Calculated properties

When the etch step *Ga + *OH + HF(g) → *Ga-F + H2O(g) (HF turning OH into H2O) on GaAs(110), with one OH on each top Ga and one H on each top As (1.35 nm² cell) is calculated with r2SCAN+rVV10 (remark: the surface is metastable, as it has a lower form), the r(Ga-F) at the TS, bond formed is 2.52 Å, the r(O-H) at the TS, bond formed is 1.07 Å, the F-H separation at the saddle point (bond broken in the reaction) is 1.33 Å, the O-Ga separation at the saddle point (bond broken in the reaction) is 1.93 Å and the lower bound on ν‡, the imaginary frequency at the saddle point is 165 cm^-1.